Relaxed structures from a DFT study of GaEt3 adsorbed on bare Pd(111)

They can include metastable forms and reference structures, such as a clean host or a free molecule. Learned potentials proposed many of the starting structures, and made any amorphous part.

A slab (C6GaH15Pd64), relaxed in r2SCAN+rVV10 with the first 32 atoms held:
86
Lattice="11.0037 0 0 -5.5019 9.5295 0 0 0 28" pbc="T T F"
Pd 0 1.589 5
Pd 2.751 1.589 5
Pd 5.503 1.589 5
Pd 8.254 1.589 5
Pd -1.375 3.971 5
Pd 1.375 3.971 5
Pd 4.127 3.971 5
Pd 6.878 3.971 5
Pd -2.751 6.354 5
Pd 0 6.354 5
Pd 2.751 6.354 5
Pd 5.503 6.354 5
Pd -4.127 8.736 5
Pd -1.375 8.736 5
Pd 1.375 8.736 5
Pd 4.127 8.736 5
Pd 1.375 0.794 7.246
Pd 4.127 0.794 7.246
Pd 6.878 0.794 7.246
Pd 9.629 0.794 7.246
Pd 0 3.177 7.246
Pd 2.751 3.177 7.246
Pd 5.503 3.177 7.246
Pd 8.254 3.177 7.246
Pd -1.375 5.559 7.246
Pd 1.375 5.559 7.246
Pd 4.127 5.559 7.246
Pd 6.878 5.559 7.246
Pd -2.751 7.942 7.246
Pd 0 7.942 7.246
Pd 2.751 7.942 7.246
Pd 5.503 7.942 7.246
Pd 1.373 2.391 9.472
Pd 4.132 2.381 9.485
Pd 6.874 2.379 9.485
Pd 9.626 2.38 9.471
Pd 0.005 4.782 9.494
Pd 2.753 4.769 9.478
Pd 5.498 4.766 9.476
Pd 8.249 4.768 9.467
Pd -1.367 7.143 9.503
Pd 4.122 7.144 9.47
Pd -4.126 7.152 9.477
Pd -5.499 9.528 9.478
Pd -2.741 9.524 9.489
Pd 0.017 9.522 9.528
Pd 2.739 9.517 9.499
Pd 1.363 7.155 9.551
Pd 0.001 1.588 11.738
Pd 2.707 1.619 11.734
Pd 8.262 1.594 11.728
Pd -1.383 3.96 11.712
Pd 1.374 3.971 11.737
Pd 6.877 3.977 11.726
Pd -2.754 6.358 11.723
Pd 2.753 6.36 11.732
Pd 5.508 6.354 11.729
Pd 4.151 8.734 11.721
Pd 5.519 1.611 11.781
Pd 4.128 3.986 11.751
Pd -4.123 8.735 11.76
Pd -1.36 8.705 11.765
Pd -0.011 6.326 11.901
Pd 1.424 8.754 11.952
Ga 4.049 0.824 13.551
C -0.274 5.963 13.901
H 8.668 1.032 14.028
H -1.183 5.357 13.991
C 1.831 8.841 13.961
H 1.096 4.292 14.126
H 2.61 8.086 14.103
H -0.476 6.963 14.294
H 6.974 1.417 14.393
H 1.837 5.875 14.425
H 0.897 8.486 14.402
C 7.75 0.655 14.506
C 0.917 5.296 14.54
H -2.667 8.16 15.254
H -3.782 9.515 15.286
C 3.811 0.57 15.484
H 7.979 0.568 15.579
H 0.739 5.164 15.618
C -2.853 9.133 15.715
H 4.749 0.191 15.9
H 3.623 1.549 15.93
H -3.022 8.968 16.783

A slab (C6GaH15Pd64), relaxed in r2SCAN+rVV10 with the first 32 atoms held:
86
Lattice="11.0037 0 0 -5.5019 9.5295 0 0 0 28" pbc="T T F"
Pd 0 1.589 5
Pd 2.751 1.589 5
Pd 5.503 1.589 5
Pd 8.254 1.589 5
Pd -1.375 3.971 5
Pd 1.375 3.971 5
Pd 4.127 3.971 5
Pd 6.878 3.971 5
Pd -2.751 6.354 5
Pd 0 6.354 5
Pd 2.751 6.354 5
Pd 5.503 6.354 5
Pd -4.127 8.736 5
Pd -1.375 8.736 5
Pd 1.375 8.736 5
Pd 4.127 8.736 5
Pd 1.375 0.794 7.246
Pd 4.127 0.794 7.246
Pd 6.878 0.794 7.246
Pd 9.629 0.794 7.246
Pd 0 3.177 7.246
Pd 2.751 3.177 7.246
Pd 5.503 3.177 7.246
Pd 8.254 3.177 7.246
Pd -1.375 5.559 7.246
Pd 1.375 5.559 7.246
Pd 4.127 5.559 7.246
Pd 6.878 5.559 7.246
Pd -2.751 7.942 7.246
Pd 0 7.942 7.246
Pd 2.751 7.942 7.246
Pd 5.503 7.942 7.246
Pd 2.762 0.004 9.492
Pd 5.523 0.019 9.548
Pd 10.998 0.005 9.477
Pd 1.38 2.38 9.487
Pd 4.14 2.372 9.516
Pd 6.868 2.377 9.502
Pd 9.626 2.382 9.479
Pd -2.749 4.77 9.476
Pd 0.003 4.77 9.475
Pd 2.751 4.762 9.473
Pd 5.497 4.765 9.468
Pd -4.12 7.144 9.476
Pd -1.373 7.158 9.482
Pd 1.373 7.165 9.495
Pd 4.129 7.151 9.472
Pd 2.74 9.524 9.504
Pd -0.01 1.594 11.748
Pd 8.255 1.593 11.733
Pd -1.369 3.972 11.738
Pd 1.366 3.969 11.742
Pd 4.122 3.978 11.729
Pd 6.897 3.987 11.715
Pd 0.002 6.343 11.732
Pd 2.758 6.336 11.715
Pd 5.509 6.35 11.729
Pd -2.74 6.354 11.749
Pd -4.168 8.711 11.728
Pd 4.127 8.739 11.736
Pd 2.735 1.612 11.782
Pd -1.327 8.722 11.756
Pd 5.509 1.633 11.944
Pd 1.401 8.707 11.905
Ga -2.796 9.464 13.54
C 5.651 2.062 13.946
C 1.599 8.318 13.907
H 4.748 4.046 14.004
H 1.677 7.229 13.996
H 6.685 2.399 14.071
H 3.731 8.689 14.122
H 0.632 8.637 14.303
H 8.218 0.582 14.426
H 5.536 1.074 14.397
H 3.628 2.729 14.404
C 4.665 3.063 14.496
C 2.77 9.026 14.54
H -1.92 7.143 15.287
H -3.675 7.189 15.345
C -2.743 9.155 15.48
H 4.868 3.239 15.563
H 2.802 8.806 15.617
C -2.771 7.651 15.749
H 1.9 0.136 15.923
H 3.663 0.096 15.877
H -2.739 7.441 16.822

A slab (C6GaH15Pd64), relaxed in r2SCAN+rVV10 with the first 32 atoms held:
86
Lattice="11.0037 0 0 -5.5019 9.5295 0 0 0 28" pbc="T T F"
Pd 0 1.589 5
Pd 2.751 1.589 5
Pd 5.503 1.589 5
Pd 8.254 1.589 5
Pd -1.375 3.971 5
Pd 1.375 3.971 5
Pd 4.127 3.971 5
Pd 6.878 3.971 5
Pd -2.751 6.354 5
Pd 0 6.354 5
Pd 2.751 6.354 5
Pd 5.503 6.354 5
Pd -4.127 8.736 5
Pd -1.375 8.736 5
Pd 1.375 8.736 5
Pd 4.127 8.736 5
Pd 1.375 0.794 7.246
Pd 4.127 0.794 7.246
Pd 6.878 0.794 7.246
Pd 9.629 0.794 7.246
Pd 0 3.177 7.246
Pd 2.751 3.177 7.246
Pd 5.503 3.177 7.246
Pd 8.254 3.177 7.246
Pd -1.375 5.559 7.246
Pd 1.375 5.559 7.246
Pd 4.127 5.559 7.246
Pd 6.878 5.559 7.246
Pd -2.751 7.942 7.246
Pd 0 7.942 7.246
Pd 2.751 7.942 7.246
Pd 5.503 7.942 7.246
Pd 0.003 0.002 9.477
Pd 2.75 0.006 9.469
Pd 5.498 0.019 9.5
Pd 8.251 0.003 9.486
Pd 1.376 2.38 9.477
Pd 6.864 2.369 9.527
Pd 9.623 2.377 9.483
Pd 0.004 4.763 9.473
Pd 2.76 4.754 9.498
Pd 5.487 4.758 9.497
Pd 8.239 4.759 9.487
Pd -4.125 7.145 9.479
Pd -1.383 7.145 9.476
Pd 4.127 7.149 9.469
Pd 1.37 7.152 9.47
Pd 4.141 2.392 9.552
Pd 0.015 1.576 11.75
Pd 2.757 1.586 11.73
Pd -1.335 3.986 11.734
Pd 1.375 3.968 11.737
Pd -0.002 6.349 11.733
Pd 2.745 6.368 11.717
Pd 5.506 6.354 11.724
Pd -4.124 8.73 11.733
Pd -1.387 8.713 11.714
Pd 1.381 8.724 11.729
Pd 4.139 8.733 11.732
Pd 8.267 1.565 11.785
Pd 6.83 3.976 11.752
Pd -2.755 6.348 11.76
Pd 4.102 3.999 11.911
Pd 5.494 1.538 11.953
Ga 8.29 3.244 13.547
C 3.904 4.399 13.911
C 5.356 1.134 13.959
H 3.836 5.489 14.002
H 0.706 8.659 14.024
H 4.316 0.822 14.096
H 1.77 4.049 14.12
H 4.867 4.07 14.309
H 7.368 0.421 14.394
H 5.498 2.123 14.402
H 2.769 2.618 14.436
C 6.324 0.114 14.504
C 2.726 3.704 14.544
H 6.984 5.403 15.223
H -2.288 5.683 15.291
C 8.16 3.582 15.478
H 2.691 3.931 15.62
H 0.633 9.484 15.576
C 7.908 5.072 15.703
H 7.353 2.964 15.881
H 9.093 3.25 15.941
H 7.829 5.303 16.77

A slab (C6GaH15Pd64), relaxed in r2SCAN+rVV10 with the first 32 atoms held:
86
Lattice="11.0037 0 0 -5.5019 9.5295 0 0 0 28" pbc="T T F"
Pd 0 1.589 5
Pd 2.751 1.589 5
Pd 5.503 1.589 5
Pd 8.254 1.589 5
Pd -1.375 3.971 5
Pd 1.375 3.971 5
Pd 4.127 3.971 5
Pd 6.878 3.971 5
Pd -2.751 6.354 5
Pd 0 6.354 5
Pd 2.751 6.354 5
Pd 5.503 6.354 5
Pd -4.127 8.736 5
Pd -1.375 8.736 5
Pd 1.375 8.736 5
Pd 4.127 8.736 5
Pd 1.375 0.794 7.246
Pd 4.127 0.794 7.246
Pd 6.878 0.794 7.246
Pd 9.629 0.794 7.246
Pd 0 3.177 7.246
Pd 2.751 3.177 7.246
Pd 5.503 3.177 7.246
Pd 8.254 3.177 7.246
Pd -1.375 5.559 7.246
Pd 1.375 5.559 7.246
Pd 4.127 5.559 7.246
Pd 6.878 5.559 7.246
Pd -2.751 7.942 7.246
Pd 0 7.942 7.246
Pd 2.751 7.942 7.246
Pd 5.503 7.942 7.246
Pd 0.005 0.004 9.476
Pd 5.483 0.019 9.544
Pd 8.243 0.001 9.493
Pd 1.374 2.381 9.48
Pd 4.132 2.378 9.507
Pd 6.862 2.369 9.512
Pd 9.62 2.378 9.485
Pd -0.006 4.77 9.471
Pd 2.747 4.768 9.476
Pd 5.503 4.765 9.47
Pd 8.249 4.761 9.471
Pd 4.122 7.145 9.475
Pd -4.127 7.15 9.473
Pd -1.37 7.164 9.493
Pd 1.373 7.156 9.483
Pd -2.74 9.526 9.508
Pd 0.008 1.589 11.748
Pd 2.744 1.596 11.741
Pd -1.367 3.965 11.733
Pd 1.37 3.973 11.734
Pd 4.109 3.986 11.722
Pd 6.879 3.976 11.727
Pd -2.751 6.335 11.713
Pd 0.004 6.34 11.731
Pd 5.501 6.347 11.731
Pd 2.748 6.353 11.749
Pd -4.128 8.735 11.737
Pd 4.17 8.705 11.735
Pd 8.259 1.612 11.779
Pd 1.33 8.722 11.754
Pd 5.487 1.632 11.942
Pd -1.401 8.708 11.899
Ga 2.798 9.476 13.54
C 5.333 2.052 13.946
C -1.606 8.315 13.899
H 6.177 4.061 14.023
H -1.677 7.225 13.991
H 4.292 2.365 14.076
H -3.74 8.665 14.117
H -0.641 8.641 14.295
H 2.762 0.571 14.412
H 5.474 1.066 14.393
H 7.342 2.772 14.389
C 6.297 3.074 14.498
C -2.782 9.015 14.531
H 1.525 7.306 15.229
H 3.261 7.047 15.284
C 2.683 9.141 15.473
H 6.104 3.226 15.571
H -2.81 8.801 15.61
C 2.45 7.648 15.702
H 7.373 0.221 15.879
H 3.615 9.485 15.928
H 2.381 7.419 16.77

A slab (C6GaH15Pd64), relaxed in r2SCAN+rVV10 with the first 32 atoms held:
86
Lattice="11.0037 0 0 -5.5019 9.5295 0 0 0 28" pbc="T T F"
Pd 0 1.589 5
Pd 2.751 1.589 5
Pd 5.503 1.589 5
Pd 8.254 1.589 5
Pd -1.375 3.971 5
Pd 1.375 3.971 5
Pd 4.127 3.971 5
Pd 6.878 3.971 5
Pd -2.751 6.354 5
Pd 0 6.354 5
Pd 2.751 6.354 5
Pd 5.503 6.354 5
Pd -4.127 8.736 5
Pd -1.375 8.736 5
Pd 1.375 8.736 5
Pd 4.127 8.736 5
Pd 1.375 0.794 7.246
Pd 4.127 0.794 7.246
Pd 6.878 0.794 7.246
Pd 9.629 0.794 7.246
Pd 0 3.177 7.246
Pd 2.751 3.177 7.246
Pd 5.503 3.177 7.246
Pd 8.254 3.177 7.246
Pd -1.375 5.559 7.246
Pd 1.375 5.559 7.246
Pd 4.127 5.559 7.246
Pd 6.878 5.559 7.246
Pd -2.751 7.942 7.246
Pd 0 7.942 7.246
Pd 2.751 7.942 7.246
Pd 5.503 7.942 7.246
Pd 8.253 0.003 9.48
Pd 10.997 0.004 9.477
Pd -1.375 2.396 9.505
Pd 1.374 2.38 9.472
Pd 4.124 2.388 9.467
Pd 6.877 2.394 9.502
Pd 8.246 4.737 9.547
Pd -0.017 4.759 9.495
Pd 2.753 4.767 9.472
Pd 5.518 4.76 9.517
Pd -1.383 7.14 9.481
Pd 1.372 7.143 9.475
Pd 4.132 7.145 9.487
Pd 6.879 7.137 9.492
Pd -2.746 9.526 9.477
Pd -0.003 9.526 9.476
Pd -0.003 1.588 11.738
Pd 2.757 1.585 11.729
Pd 5.498 1.564 11.714
Pd 8.25 1.585 11.734
Pd 1.393 3.974 11.715
Pd 4.118 3.972 11.727
Pd 0.011 6.357 11.732
Pd 2.748 6.363 11.742
Pd -1.37 8.726 11.749
Pd 1.377 8.729 11.738
Pd 4.116 8.743 11.748
Pd -4.125 8.784 11.73
Pd -2.714 6.318 11.752
Pd 5.474 6.356 11.785
Pd 6.843 3.942 11.943
Pd -1.339 3.965 11.906
Ga -4.089 7.219 13.54
C 6.537 3.602 13.943
C -0.917 3.999 13.911
H 4.372 3.351 14
H 0.056 4.494 14.005
H -0.134 1.984 14.128
H 6.779 2.542 14.071
H -1.692 4.662 14.304
H 9.126 2.115 14.422
H 7.324 4.21 14.394
H 4.922 4.996 14.385
C -0.922 2.631 14.543
C 5.17 3.936 14.487
H -1.571 7.194 15.23
H -2.217 8.825 15.298
C -3.738 7.273 15.474
H -0.724 2.716 15.622
H 5.122 3.683 15.557
C -2.33 7.819 15.708
H 7.146 6.261 15.871
H -4.503 7.902 15.935
H -2.097 7.867 16.776

A slab (C6GaH15Pd64), relaxed in r2SCAN+rVV10 with the first 32 atoms held:
86
Lattice="11.0037 0 0 -5.5019 9.5295 0 0 0 28" pbc="T T F"
Pd 0 1.589 5
Pd 2.751 1.589 5
Pd 5.503 1.589 5
Pd 8.254 1.589 5
Pd -1.375 3.971 5
Pd 1.375 3.971 5
Pd 4.127 3.971 5
Pd 6.878 3.971 5
Pd -2.751 6.354 5
Pd 0 6.354 5
Pd 2.751 6.354 5
Pd 5.503 6.354 5
Pd -4.127 8.736 5
Pd -1.375 8.736 5
Pd 1.375 8.736 5
Pd 4.127 8.736 5
Pd 1.375 0.794 7.246
Pd 4.127 0.794 7.246
Pd 6.878 0.794 7.246
Pd 9.629 0.794 7.246
Pd 0 3.177 7.246
Pd 2.751 3.177 7.246
Pd 5.503 3.177 7.246
Pd 8.254 3.177 7.246
Pd -1.375 5.559 7.246
Pd 1.375 5.559 7.246
Pd 4.127 5.559 7.246
Pd 6.878 5.559 7.246
Pd -2.751 7.942 7.246
Pd 0 7.942 7.246
Pd 2.751 7.942 7.246
Pd 5.503 7.942 7.246
Pd 8.257 0.002 9.477
Pd -1.371 2.386 9.487
Pd 1.382 2.379 9.476
Pd 4.131 2.382 9.479
Pd 6.88 2.38 9.479
Pd -2.743 4.764 9.485
Pd 0.004 4.758 9.479
Pd 2.752 4.766 9.485
Pd 5.505 4.762 9.48
Pd -1.376 7.148 9.48
Pd 1.383 7.147 9.478
Pd 4.124 7.142 9.486
Pd 6.877 7.144 9.477
Pd -5.498 9.528 9.475
Pd -2.743 9.525 9.487
Pd 0.001 9.523 9.486
Pd 0.016 1.573 11.735
Pd 2.769 1.577 11.737
Pd 5.517 1.588 11.737
Pd 8.267 1.584 11.737
Pd 1.397 3.953 11.738
Pd 4.145 3.96 11.739
Pd 6.885 3.96 11.738
Pd -2.751 6.342 11.738
Pd 0.011 6.345 11.731
Pd 5.511 6.344 11.738
Pd -4.12 8.729 11.735
Pd 1.394 8.738 11.736
Pd 4.146 8.734 11.734
Pd -1.362 3.966 11.759
Pd 2.76 6.345 11.76
Pd -1.359 8.726 11.764
H 1.281 3.531 13.95
H -1.278 4.086 13.907
H 2.567 6.372 13.915
H -1.345 8.572 13.909
H 1.798 8.874 13.94
H -3.113 6.645 13.951
Ga -0.02 6.35 14.332
C -0.567 4.455 14.681
C 1.896 6.815 14.686
C -1.384 7.773 14.685
C 0.602 3.489 14.824
C -2.807 7.249 14.828
C 2.161 8.308 14.822
H 0.287 2.444 14.919
H -3.551 8.046 14.928
H 3.225 8.548 14.924
H -1.178 4.464 15.594
H 2.186 6.285 15.604
H -1.07 8.299 15.597
H 1.221 3.733 15.692
H -2.906 6.587 15.692
H 1.636 8.733 15.681

A slab (C6GaH15Pd64), relaxed in rev-vdW-DF2 with the first 32 atoms held:
86
Lattice="11.0752 0 0 -5.5376 9.5914 0 0 0 28.182" pbc="T T F"
Pd 0 1.599 5.033
Pd 2.769 1.599 5.033
Pd 5.539 1.599 5.033
Pd 8.308 1.599 5.033
Pd -1.384 3.997 5.033
Pd 1.384 3.997 5.033
Pd 4.154 3.997 5.033
Pd 6.923 3.997 5.033
Pd -2.769 6.395 5.033
Pd 0 6.395 5.033
Pd 2.769 6.395 5.033
Pd 5.539 6.395 5.033
Pd -4.154 8.793 5.033
Pd -1.384 8.793 5.033
Pd 1.384 8.793 5.033
Pd 4.154 8.793 5.033
Pd 1.384 0.799 7.293
Pd 4.154 0.799 7.293
Pd 6.923 0.799 7.293
Pd 9.692 0.799 7.293
Pd 0 3.198 7.293
Pd 2.769 3.198 7.293
Pd 5.539 3.198 7.293
Pd 8.308 3.198 7.293
Pd -1.384 5.595 7.293
Pd 1.384 5.595 7.293
Pd 4.154 5.595 7.293
Pd 6.923 5.595 7.293
Pd -2.769 7.994 7.293
Pd 0 7.994 7.293
Pd 2.769 7.994 7.293
Pd 5.539 7.994 7.293
Pd 8.305 0.003 9.537
Pd 11.074 0 9.534
Pd -1.386 2.403 9.544
Pd 1.385 2.397 9.536
Pd 4.152 2.399 9.539
Pd 6.92 2.398 9.539
Pd -2.767 4.796 9.543
Pd -0.002 4.794 9.541
Pd 2.765 4.798 9.543
Pd 5.536 4.795 9.54
Pd -1.388 7.195 9.542
Pd 1.385 7.194 9.54
Pd 4.146 7.191 9.544
Pd 6.918 7.192 9.536
Pd -2.766 9.589 9.544
Pd -0.004 9.588 9.545
Pd 0.006 1.588 11.802
Pd 2.776 1.591 11.807
Pd 5.543 1.6 11.81
Pd 8.31 1.597 11.808
Pd -1.382 3.995 11.828
Pd 1.395 3.983 11.807
Pd 4.16 3.989 11.811
Pd 6.92 3.99 11.81
Pd -2.779 6.387 11.807
Pd 0.002 6.389 11.82
Pd 2.769 6.388 11.827
Pd 5.536 6.389 11.808
Pd -4.156 8.79 11.803
Pd -1.378 8.787 11.831
Pd 1.391 8.797 11.808
Pd 4.162 8.793 11.803
H -1.26 4.086 14.005
H 2.556 6.4 14.016
H -1.358 8.559 14.023
H 1.275 3.498 14.097
H -3.143 6.672 14.083
H 1.82 8.893 14.089
Ga -0.025 6.352 14.496
C -0.573 4.438 14.82
C 1.908 6.826 14.826
C -1.404 7.784 14.832
C 0.597 3.471 14.981
C -2.828 7.256 14.979
C 2.167 8.322 14.982
H 0.275 2.422 15.094
H -3.575 8.059 15.104
H 3.236 8.563 15.109
H -1.217 4.439 15.72
H 2.219 6.27 15.73
H -1.085 8.33 15.74
H -2.923 6.57 15.836
H 1.621 8.743 15.842
H 1.222 3.728 15.851

A slab (C6GaH15Pd64), relaxed in vdW-DF2 with the first 32 atoms held:
86
Lattice="11.5682 0 0 -5.7841 10.0183 0 0 0 29.4364" pbc="T T F"
Pd 0 1.671 5.257
Pd 2.892 1.671 5.257
Pd 5.785 1.671 5.257
Pd 8.677 1.671 5.257
Pd -1.446 4.175 5.257
Pd 1.445 4.175 5.257
Pd 4.339 4.175 5.257
Pd 7.231 4.175 5.257
Pd -2.892 6.68 5.257
Pd 0 6.68 5.257
Pd 2.892 6.68 5.257
Pd 5.785 6.68 5.257
Pd -4.339 9.184 5.257
Pd -1.446 9.184 5.257
Pd 1.445 9.184 5.257
Pd 4.339 9.184 5.257
Pd 1.445 0.835 7.618
Pd 4.339 0.835 7.618
Pd 7.231 0.835 7.618
Pd 10.123 0.835 7.618
Pd 0 3.34 7.618
Pd 2.892 3.34 7.618
Pd 5.785 3.34 7.618
Pd 8.677 3.34 7.618
Pd -1.446 5.844 7.618
Pd 1.445 5.844 7.618
Pd 4.339 5.844 7.618
Pd 7.231 5.844 7.618
Pd -2.892 8.349 7.618
Pd 0 8.349 7.618
Pd 2.892 8.349 7.618
Pd 5.785 8.349 7.618
Pd 0 0.001 9.958
Pd 5.783 -0.001 9.963
Pd 8.677 0.002 9.959
Pd -1.445 2.509 9.964
Pd 1.447 2.504 9.958
Pd 4.338 2.506 9.962
Pd 7.23 2.505 9.962
Pd -2.891 5.01 9.963
Pd 0 5.011 9.966
Pd 2.891 5.011 9.963
Pd 5.784 5.01 9.963
Pd -1.444 7.514 9.966
Pd 1.445 7.513 9.966
Pd 4.334 7.513 9.963
Pd 7.229 7.514 9.959
Pd -2.889 10.017 9.964
Pd 0.009 1.661 12.327
Pd 2.903 1.663 12.33
Pd 5.793 1.672 12.332
Pd 8.686 1.669 12.331
Pd -1.443 4.171 12.335
Pd 1.461 4.163 12.324
Pd 4.35 4.167 12.334
Pd 7.233 4.168 12.333
Pd -2.894 6.673 12.324
Pd 2.902 6.671 12.337
Pd 5.788 6.675 12.33
Pd -4.334 9.182 12.327
Pd -1.435 9.184 12.337
Pd 1.457 9.189 12.322
Pd 4.351 9.183 12.326
Pd 0.008 6.675 12.364
H -1.186 4.466 14.835
H 2.531 6.754 14.832
H -1.313 8.825 14.824
H 1.304 3.813 14.868
H -3.122 6.995 14.877
H 1.856 9.238 14.87
Ga 0.012 6.685 15.5
C -0.524 4.721 15.679
C 1.981 7.2 15.678
C -1.42 8.131 15.675
H 0.327 2.692 15.817
C 0.659 3.735 15.756
C -2.865 7.6 15.759
H -3.603 8.409 15.816
C 2.247 8.716 15.756
H 3.316 8.948 15.816
H 1.293 3.933 16.625
H -1.152 4.644 16.576
H 2.363 6.692 16.573
H -3.008 6.959 16.634
H -1.171 8.722 16.565
H 1.761 9.167 16.626

A slab (C6GaH15Pd64), relaxed in rev-vdW-DF2 with the first 32 atoms held:
86
Lattice="11.0752 0 0 -5.5376 9.5914 0 0 0 28.182" pbc="T T F"
Pd 0 1.599 5.033
Pd 2.769 1.599 5.033
Pd 5.539 1.599 5.033
Pd 8.308 1.599 5.033
Pd -1.384 3.997 5.033
Pd 1.384 3.997 5.033
Pd 4.154 3.997 5.033
Pd 6.923 3.997 5.033
Pd -2.769 6.395 5.033
Pd 0 6.395 5.033
Pd 2.769 6.395 5.033
Pd 5.539 6.395 5.033
Pd -4.154 8.793 5.033
Pd -1.384 8.793 5.033
Pd 1.384 8.793 5.033
Pd 4.154 8.793 5.033
Pd 1.384 0.799 7.293
Pd 4.154 0.799 7.293
Pd 6.923 0.799 7.293
Pd 9.692 0.799 7.293
Pd 0 3.198 7.293
Pd 2.769 3.198 7.293
Pd 5.539 3.198 7.293
Pd 8.308 3.198 7.293
Pd -1.384 5.595 7.293
Pd 1.384 5.595 7.293
Pd 4.154 5.595 7.293
Pd 6.923 5.595 7.293
Pd -2.769 7.994 7.293
Pd 0 7.994 7.293
Pd 2.769 7.994 7.293
Pd 5.539 7.994 7.293
Pd 0.002 0.006 9.526
Pd 2.767 -0.001 9.529
Pd 5.535 0 9.539
Pd 8.301 0.001 9.54
Pd -1.388 2.404 9.535
Pd 4.155 2.403 9.532
Pd 6.924 2.4 9.54
Pd -2.765 4.796 9.533
Pd 5.534 4.799 9.54
Pd 4.14 7.186 9.545
Pd 6.918 7.191 9.537
Pd 1.381 2.419 9.55
Pd 0.013 4.808 9.609
Pd 2.754 4.793 9.575
Pd -1.373 7.184 9.566
Pd 1.367 7.185 9.585
Pd 0.001 1.597 11.787
Pd 2.776 1.59 11.784
Pd 5.537 1.609 11.808
Pd 8.306 1.613 11.824
Pd -1.384 3.999 11.8
Pd 4.155 4.003 11.806
Pd 6.919 3.999 11.805
Pd -2.791 6.395 11.798
Pd 5.537 6.393 11.826
Pd -4.153 8.791 11.806
Pd -1.397 8.805 11.8
Pd 1.352 8.82 11.831
Pd 4.194 8.819 11.794
Pd 2.755 6.381 11.852
Pd 1.395 3.968 11.986
Pd -0.046 6.412 12.031
Ga 2.827 8.093 13.647
C 1.475 3.511 14.004
H 1.44 2.411 14.065
C -0.375 6.457 14.074
H -1.087 5.63 14.229
H -1.849 8.063 14.222
H 3.632 3.675 14.305
H 0.524 3.924 14.369
H 0.611 6.171 14.47
H -0.169 8.59 14.515
C 2.686 4.074 14.714
H 2.734 5.172 14.658
C -0.878 7.759 14.655
C 3.014 8.066 15.625
H 5.19 8.301 15.607
H 4.655 6.614 15.67
H -1.042 7.64 15.745
H 2.653 3.792 15.786
H 2.24 7.394 16.026
C 4.425 7.63 16.024
H 2.783 9.087 15.967
H 4.541 7.633 17.121

A slab (C6GaH15Pd64), relaxed in vdW-DF2 with the first 32 atoms held:
86
Lattice="11.5682 0 0 -5.7841 10.0183 0 0 0 29.4364" pbc="T T F"
Pd 0 1.671 5.257
Pd 2.892 1.671 5.257
Pd 5.785 1.671 5.257
Pd 8.677 1.671 5.257
Pd -1.446 4.175 5.257
Pd 1.445 4.175 5.257
Pd 4.339 4.175 5.257
Pd 7.231 4.175 5.257
Pd -2.892 6.68 5.257
Pd 0 6.68 5.257
Pd 2.892 6.68 5.257
Pd 5.785 6.68 5.257
Pd -4.339 9.184 5.257
Pd -1.446 9.184 5.257
Pd 1.445 9.184 5.257
Pd 4.339 9.184 5.257
Pd 1.445 0.835 7.618
Pd 4.339 0.835 7.618
Pd 7.231 0.835 7.618
Pd 10.123 0.835 7.618
Pd 0 3.34 7.618
Pd 2.892 3.34 7.618
Pd 5.785 3.34 7.618
Pd 8.677 3.34 7.618
Pd -1.446 5.844 7.618
Pd 1.445 5.844 7.618
Pd 4.339 5.844 7.618
Pd 7.231 5.844 7.618
Pd -2.892 8.349 7.618
Pd 0 8.349 7.618
Pd 2.892 8.349 7.618
Pd 5.785 8.349 7.618
Pd -0.001 0.007 9.943
Pd 2.889 -0.001 9.943
Pd 4.341 2.509 9.948
Pd -1.452 2.514 9.951
Pd 1.441 2.538 9.978
Pd 7.231 2.508 9.957
Pd -2.886 5.01 9.951
Pd 2.869 5.003 10.008
Pd 5.778 5.013 9.955
Pd -1.425 7.496 9.997
Pd 1.423 7.503 10.023
Pd 4.315 7.503 9.97
Pd 7.225 7.512 9.954
Pd 0.002 10.016 9.958
Pd 2.882 10.017 9.966
Pd 0.019 5.025 10.054
Pd 0.001 1.668 12.294
Pd 2.904 1.659 12.294
Pd 5.785 1.681 12.327
Pd 8.675 1.691 12.338
Pd -1.436 4.182 12.316
Pd 4.344 4.181 12.316
Pd 7.23 4.179 12.32
Pd -2.92 6.682 12.315
Pd 5.785 6.673 12.341
Pd -4.337 9.183 12.322
Pd -1.463 9.202 12.304
Pd 4.394 9.214 12.326
Pd 2.867 6.651 12.393
Pd 1.403 9.215 12.381
Pd 1.465 4.129 12.619
Pd -0.074 6.706 12.67
Ga 2.964 8.443 14.197
H 1.488 2.599 14.739
C 1.501 3.688 14.696
C -0.373 6.711 14.773
H -1.068 5.882 14.911
H 0.542 4.085 15.026
H -1.866 8.291 15.005
H 3.644 3.894 15.075
H 0.616 6.435 15.138
H -0.202 8.843 15.241
C 2.689 4.277 15.446
H 2.718 5.367 15.389
C -0.885 8.005 15.393
C 3.151 8.375 16.224
H 5.342 8.449 16.248
H 4.691 6.812 16.274
H 2.616 4.003 16.509
H -0.994 7.861 16.479
H 2.334 7.756 16.6
C 4.532 7.83 16.639
H 2.993 9.398 16.575
H 4.626 7.809 17.73
